Simulation summary

With r2SCAN, we obtain for rhombohedral intermetallic TiTa₄W₄Sn [R3m] a shear modulus of 80 GPa and a Young's modulus of 215 GPa. With the Bethe-Salpeter equation (on r2SCAN's bands), we obtain for tetragonal KTeO₃ [I4] (gap: G0W0) a binding energy of the lowest singlet exciton by the Bethe-Salpeter equation of 0.493 eV, a separation of the first bright exciton from the lowest singlet of 0.000 meV, a separation of the lowest singlet from the first that isn't dark of 0.000 meV, a total oscillator strength of the first bright exciton of 3.91 per nm³, a best-polarised oscillator strength of the first bright exciton of 5.9 per nm³ and a height of the lowest singlet exciton above the lowest triplet of 122.3 meV.